Calculated properties

Q: What does transition-state theory on HSE06-D3(BJ)//r2SCAN+rVV10 give for the reaction MoOF3* + H2 → MoHF3(OH)* on β-Si3N4(0001) with 6.0 OH and 6.0 NH per nm², carrying the product of O-H* + MoOF4 → O-MoOF3* + HF (10 Pa gas pressure, 1.50 nm² cell) (remark: not checked against measurements; the precursor's own reaction is doubtful; the product can fall back, so it assumes a further step that takes 1 s; the slab has a lower form; with estimated vibrations)?
A: The common logarithm of the net per-site reaction rate in s⁻¹ at 150 °C, competition from other reactions ignored is -25.9, the common logarithm of the net per-site reaction rate in s⁻¹ at 250 °C, competition from other reactions ignored is -23.1, the common logarithm of the net per-site reaction rate in s⁻¹ at 350 °C, competition from other reactions ignored is -21.3 and the common logarithm of the net per-site reaction rate in s⁻¹ at 450 °C, competition from other reactions ignored is -20.0.